First-principles data

r²SCAN predicts that LiWO3 (R3c) has a shear modulus G of 102 GPa and a tensile modulus of 247 GPa.
r²SCAN predicts that a (116)-oriented ordered Ta0.75Nb0.25Re surface (I4/mmm) has a surface formation energy of 3.65 J/m2.
r²SCAN predicts that a (11-3)-oriented Li4Hg2Al2SiS9 surface (C2) has a surface formation energy of 0.52 J/m2.
r²SCAN+rVV10 predicts that BSI (Pca21) has a ΔEf of -0.27 eV/atom.